## PtLaMg2 [No. 63]
r2SCAN+SOC results
average DOS within approximately ±0.2 eV of the Fermi level: 0.505 states/eV per atom

## Ag2Y2Te3Se [No. 164]
hybrid DFT (HSE06) results
ΔH_mix relative to YAgSe2 (P-3m1) and YAgTe2 (P-3m1): 9.966 meV/atom

## MgHgS2 [R-3m], neutral S interstitial, 28-atom cell, from the pure elements
MS1 results
remark: doubtful: it includes the strain energy of another functional's geometry
formation energy E_f: 1.47 eV

## (100) Ni2MoSi2 surface [No. 127], 16.8-Å-thick slab
DFT (r2SCAN) results
γ_surf: 2.37 J/m²